Computed values

Crystal	Space group	System	Functional	Result
Hf8C3N3	C2/m, no. 12	(001) in-plane biaxial strain of +2%	DFT (PBEsol)	density of states within about 0.4 eV of the Fermi level 0.426 states/eV per atom; energy relative to the unstrained cell 13.52 meV/atom; mean in-plane stress, positive in tension 8.120 GPa
CaCdCl4	-	two-dimensional structure, uniaxially strained in-plane by +3%, normal to a shortest lattice vector	revPBE+D3	electron affinity 4.0 eV